Calculated properties

[r2SCAN+rVV10] α-cristobalite SiO2(101) with 4.9 single silanols per nm², etch step (*O)2ZrF2 + H2O(g) → (*O)ZrF2(OH)···*OH (H2O adding across the Zr-O back bond; once the site has reacted with 1 HF; Zr in place of the reacting Si atom; the site also has a dative bond to *OH), 1.63 nm² cell: vacuum-referenced highest occupied eigenvalue of the slab prior to the step = -8.28 eV, lowest unoccupied level of the slab relative to the vacuum level before reaction = -2.11 eV, μ_⊥(TS) − μ_⊥(initial surface) per cell, positive toward the vacuum = -0.02 e Å
[r2SCAN+rVV10] (111)-oriented silicon in which every top surface atom carries one H atom, etch step (*Si)GeF3 → *SiF + GeF2(g) (GeF2 leaving), computational cell spanning 1.15 nm² in the surface plane (remark: its k-points omit Γ, so the gap may be too wide): vacuum-referenced highest occupied eigenvalue of the slab prior to the step = -5.98 eV, lowest unoccupied level of the slab relative to the vacuum level before reaction = -4.55 eV